Calculated properties

According to r2SCAN with HSE06 band edges, Ir on AlN(000-1) (remark: this method failed its lab check) has an E_c − E_F at the interface of 3.19 eV and an E_F − E_v at the interface of 2.42 eV.

According to r2SCAN with HSE06 band edges, IrSi on Si(001), with Se segregation (remark: this method failed its lab check) has an E_c − E_F at the interface of 0.47 eV and an E_F − E_v at the interface of 0.65 eV.

According to r2SCAN+rVV10 with HSE06 band edges, FeNi(001) deposited on ZnP2(001) (remark: this method failed a lab check: a barrier's change between two metals on one substrate) has an E_c − E_F at the interface of 0.86 eV and an E_F − E_v at the interface of 1.26 eV.

At the r2SCAN+rVV10 with HSE06 band edges level, the interface between Tl(0001) and Ca-terminated CaSnO3(010) (orthorhombic perovskite structure) shows an E_c − E_F at the interface of 0.79 eV.

At the r2SCAN+rVV10 with HSE06 band edges level, Zr2Ni(110) deposited on hexagonal BN(0001) (remark: this method failed a lab check: a barrier's change between two metals on one substrate) shows an E_c − E_F at the interface of 1.76 eV and an E_F − E_v at the interface of 3.76 eV.

According to r2SCAN with HSE06 band edges, Gd on GaP(110) (remark: this method failed a lab check: a barrier's change between two contacts on one III–V crystal; this method failed a lab check: a barrier's change between two nitrides or other such compounds on Si or Ge; 4f levels left out) has an E_c − E_F at the interface of 0.99 eV and an E_F − E_v at the interface of 1.25 eV.

According to r2SCAN+rVV10 with HSE06 band edges, Ta2B(101) deposited on SiO2(101) [I-42d] (remark: this method failed a lab check: a barrier's change between two metals on one substrate) has an E_c − E_F at the interface of 2.24 eV and an E_F − E_v at the interface of 5.59 eV.

At the r2SCAN with hybrid band edges level, a film of Al2Mg2O5 on monolayer MoTe2 (remark: a learned potential made the glass; this method failed its lab check) shows a conduction band offset (CBO, Al2Mg2O5 relative to MoTe2) of 2.152 eV and a valence band offset (VBO, hole barrier) of 3.067 eV.

According to r2SCAN with HSE06 band edges, Gd3Si5 on InGaAs2(001) (remark: this method failed a lab check: a barrier's change between two contacts on one III–V crystal; this method failed a lab check: a barrier's change between two nitrides or other such compounds on Si or Ge; 4f levels left out) has an E_c − E_F at the interface of -0.06 eV and an E_F − E_v at the interface of 0.58 eV.

According to r2SCAN+rVV10 with HSE06 band edges, InBi(001) deposited on GeAsSe(001) (remark: this method failed a lab check: a barrier's change between two metals on one substrate) has an E_c − E_F at the interface of 1.01 eV and an E_F − E_v at the interface of 1.27 eV.

According to r2SCAN with hybrid band edges, a film of Zr0.9Mg0.1O1.9 on GaN (remark: a learned potential made the glass; this method failed a lab check: barrier for electrons) has a conduction band offset (CBO, Zr0.9Mg0.1O1.9 relative to GaN) of 1.206 eV.

At the r2SCAN+rVV10 with HSE06 band edges level, Fm-3m NbN(100) on I-42m Zr3GeO8(001) (remark: this method failed a lab check: a barrier's change between two metals on one substrate) shows an E_c − E_F at the interface of 1.61 eV and an E_F − E_v at the interface of 4.11 eV.